First-principles data

(2×1) Si(100) with H on every dimer atom, one each, etch step (*Si)2(*SiH)SiH + HF(g) + NH3(g) → (*Si)2(*SiH)SiF + H2(g) + NH3(g) (HF replacing H, with NH3 as the proton's relay), 1.18 nm² cell / RPBE//r2SCAN+rVV10 (remark: r2SCAN+rVV10 missed its lab check on barriers; a barrierless path may exist; a higher saddle may lie on the way; the saddle covers only a later part of the step) / activation barrier (from the adsorbed state) 0.68 eV / transition-state energy (relative to the separated reactants) 0.41 eV
amorphous SiO2 with 4.1 OH per nm², etch step (*O)3Si(OH) + HI(g) → (*O)3SiI + H2O(g) (HI replacing OH), at a site where one Si atom starts bonded to O at 1.59, O at 1.61, O at 1.64, O at 1.65 Å, 1.45 nm² cell / HSE06-D3(BJ)//r2SCAN+rVV10 (remark: r2SCAN+rVV10 missed its lab check on barriers; a lower path may exist; one patch of a glass that a learned potential made; one site of one small amorphous model; the surface is metastable, as it has a lower form) / activation barrier (from the adsorbed state) 1.56 eV / transition-state energy (relative to the separated reactants) 1.13 eV / reverse barrier (from the adsorbed products) 1.10 eV
amorphous Si3N4 with 4.3 NH2 and 4.3 NH per nm², reaction CH3O3S* + H2O → MeSO3H + OH* at a full inhibitor layer of methanesulfonic acid (bound by MeSO3H + NH2* → CH3SO3* + NH3; 3.4 per nm²), 1.16 nm² cell / HSE06-D3(BJ)//r2SCAN+rVV10 (remark: r2SCAN+rVV10 missed its lab check on layers' densities and losses; its edge-sharing tetrahedra may be unusually reactive; one patch of a glass that a learned potential made; the slab has a lower form) / activation barrier (from the adsorbed state) 1.73 eV / transition-state energy (relative to the separated reactants) 1.17 eV / reaction energy (from the separated reactants to the adsorbed products) -0.45 eV / reaction energy (from the separated reactants to the separated products) 0.86 eV / reaction energy (from the separated reactants to the separated products, with the surface annealed) 0.69 eV / desorption energy of the gaseous product 1.31 eV
Si0.5Ge0.5(100)-(2×1), with one H on each dimer atom, etch step Cl2(g) → Cl (on a further Ge) + Cl (on a further Si), with the surface's Ge-Si parted (the first reaction of Cl2 near the Ge-Si dimer bond of (*Si)2(*SiH)GeH), at a site where one Ge atom starts bonded to H at 1.54, Si at 2.40, Si at 2.41, Si at 2.44 Å, 1.22 nm² cell / RPBE//r2SCAN+rVV10 (remark: r2SCAN+rVV10 missed its lab check on barriers; another bond may react more easily; one random arrangement of the alloy) / activation barrier (from the adsorbed state) 0.37 eV / transition-state energy (relative to the separated reactants) 0.45 eV / reverse barrier 2.83 eV / overall barrier (largest rise from any state to a later one) 0.45 eV